[PBEsol] Lu₂RhCuGe₄ (Amm2), at the lattice parameters of La₂RhCuGe₄: density of states N(E) averaged over approximately EF ± 0.2 eV = 0.342 states/eV per atom
[rVV10] GeSeTe (Immm): bulk modulus = 29 GPa
[GAM] PbHg4S5 (I4/mmm), at 0.5 GPa: density of states N(E) averaged over approximately EF ± 0.2 eV = 0.273 states/eV per atom
[WC] VMn₂Si (P4/mmm), +3% (001) biaxial strain, out-of-plane dimension fixed: density of states N(E) averaged over approximately EF ± 0.2 eV = 0.758 states/eV per atom, avg. Fermi velocity vF = 2.355 10⁵ m/s, spin polarization near EF = -72.37 %, largest local magnetic moment (spin contribution) = 0.643 μB, E_MAE (easy axis > 0) = -0.009 meV atom⁻¹, MAE density (easy axis if positive) = -0.118 MJ/m³
[PET-OMat-S (machine-learned potential)] Ni7Si (P-6m2): lowest zone-center optical phonon frequency (negative if imaginary) = 82.76 1/cm
[HSE06] Li2ThBi2 (P-3m1), at 1 GPa: electron band mass = 0.32 m0
[r²SCAN] TaMnNi₆ (P4/mmm): formation enthalpy = -0.26 eV per atom
[M06-2X] PbGeAs₂ (I4̄2d): onset of the high-absorption region (α ≥ 10/μm) = 3.151 eV, power reflection coefficient at 589 nm = 36.93 %, n(589 nm) = 4.098, 589 nm extinction coefficient = 0.000, n(193 nm) = 2.183, 193 nm extinction coefficient = 3.115